Simulation summary

Calculations on orthorhombic CaNiSi2 (space group Cmcm) with PBEsol (remark: without LO-TO splitting) yield a highest phonon wavenumber at q = 0 (without LO–TO splitting) of 430 cm⁻¹. With PBEsol, we obtain for rhombohedral RuPt3GeSi3 (space group R3) a D_calc of 12.34 g/cm^3, a mean NN distance of 2.475 Å, an a of 6.833 Å, a unit cell dimension c of 8.417 Å and an average nearest-neighbor distance at the 13-coordinate Pt site of 2.799 Å. With r2SCAN, we obtain for PbCdS2 (space group P3m1) (at 0.5 GPa) an a of 4.179 Å, a unit cell dimension c of 7.831 Å, a D_calc of 5.381 g/cm^3, a mean NN distance of 2.608 Å, a d_min(S–first shell) of 2.532 Å and a maximum first-shell bond length around sulfur of 2.762 Å. With DSH+SOC, we obtain for orthorhombic MgHg2Zn3Te6 (space group Pmm2) (at 3 GPa) a calculated energy gap of 1.63 eV. With MACE-MPA-0 (machine-learned potential), we obtain for rhombohedral VSi4C5 (space group R3m) a bulk modulus B of 193 GPa. With r²SCAN+D3(BJ), we obtain for Ti4S2Se5Te (space group P3m1) (on the lattice of Zr4S2Se5Te) a reflectivity R(λ = 589 nm) of 37.98 %, a real refractive index (589 nm) of 3.194, an optical extinction coefficient at a wavelength of 589 nm of 1.735, a real refractive index (193 nm) of 1.200 and an optical extinction coefficient at a wavelength of 193 nm of 1.107. Calculations on tetragonal Au3Cd (space group I4/mmm) (+1% uniaxial strain along [110]) with r2SCAN yield an electronic density of states near the Fermi level (within about 0.2 eV) of 0.275 states/eV per atom, an average electron speed at the Fermi level of 13.93 10⁵ m/s, a strain energy of 0.413 meV per atom and a σ (uniaxial, tension positive) of 0.606 GPa. With r2SCAN, we obtain for orthorhombic Sc3Ga2Al3P8 (space group Cmm2) (-1.6% biaxial strain in the (001) plane) (remark: doubtful) an orientationally averaged effective hole mass (harmonic average) of 1.311 m_0. Calculations on pyrite-type GeN2 (space group Pa-3) (-1% biaxial strain in the (001) plane) with PBEsol yield a conduction-band effective mass of 0.51 m_0. Calculations on B2 VRu (space group Pm-3m) with r2SCAN yield an electronic density of states near the Fermi level (within about 0.2 eV) of 1.535 states/eV per atom, an average electron speed at the Fermi level of 3.146 10⁵ m/s, a G_Hill of 86.88 GPa, a modulus of elasticity (Hill average) of 235.6 GPa, an elastic stiffness c11 of 361.3 GPa and an elastic stiffness c12 of 228.2 GPa. With HSE06, we obtain for orthorhombic Hg4SnSe2Te3 (space group Imm2) a calculated energy gap of 0.00 eV. With MACE-MPA-0 (machine-learned potential), we obtain for tetragonal LiZn2GaO4 (space group I-42m) a ΔEf of -1.86 eV/atom. Calculations on orthorhombic CoMn (space group Pnma) with r2SCAN yield a D_calc of 9.383 g/cm^3, a mean NN distance of 2.389 Å, an a of 4.200 Å, a lattice constant b of 3.883 Å, a unit cell dimension c of 4.942 Å and an average nearest-neighbor distance at the 12-coordinate Mn site of 2.425 Å. With PET-OMAD-S (machine-learned potential), we obtain for orthorhombic TiIrSi (space group Pnma) (+1% uniaxial strain along [001], other dimensions held) a strain energy of 1.609 meV per atom and a σ (uniaxial, tension positive) of 3.594 GPa. With PBEsol, we obtain for orthorhombic ZrFeCo (space group Imma) (remark: doubtful: it relaxed to a cell whose proportions differ from the given one's by over 8%) a ΔEf of -0.33 eV/atom. With PBEsol+D3, we obtain for C22H4F8O2 (space group P-1) a calculated minimum vertical band gap of 1.991 eV. With r2SCAN, we obtain for monoclinic Ga5Te6 (space group C2/m) a lowest optical phonon frequency at Γ (imaginary shown as negative) of 47.53 cm⁻¹. Calculations on rhombohedral Zr2Fe3Ni (space group R-3m) with SevenNet-l3i5 (machine-learned potential) (remark: not the ground state) yield an average volume per atom of 14.4 A^3/atom. Calculations on tetragonal ordered Ga0.5Al0.5As (space group P-4m2) with HSE03 yield a calculated energy gap of 1.83 eV. With SOGGA, we obtain for monoclinic HfZrTiN2 (space group Cm) an electronic density of states near the Fermi level (within about 0.2 eV) of 0.441 states/eV per atom. With r2SCAN, we obtain for orthorhombic ordered Zn0.2Hg0.8S0.2Te0.8 (space group Imm2) an average volume per atom of 32.0 A^3/atom. With PBEsol, we obtain for Ru3Co4Ni (space group Pm) a ΔEf of 0.16 eV/atom. With OFR2, we obtain for orthorhombic HfTi2Pt (space group Ama2) a calculated energy gap of 0.00 eV. With MACE-MPA-0 (machine-learned potential), we obtain for tetragonal NiAl7 (space group I4/mmm) a lowest optical phonon frequency at Γ (imaginary shown as negative) of 63.38 cm⁻¹.